First-principles data

## Al2SiTe(110) slab in #122, 18.9 Å thick
mBEEF results
E_vac − E_VBM: 5.37 eV

## Zn2PAt(110) slab in #122, 8.5 Å thick
HSE06 results
average nearest-neighbour interatomic distance: 2.391 Å
geometric slab thickness excluding atomic radii: 7.266 Å
min. internuclear distance: 2.247 Å

## MgVO3(010) slab in #63, 20.3 Å thick
LDA results
max. atomic spin moment ms: 1.130 μB

## MgZr4N5 in #87
r²SCAN results
density: 6.486 g/cm³
average nearest-neighbour interatomic distance: 2.253 Å
lattice constant a: 7.197 Å
c lattice constant: 4.539 Å
mean bond length at the Zr site for 6-fold coordination: 2.279 Å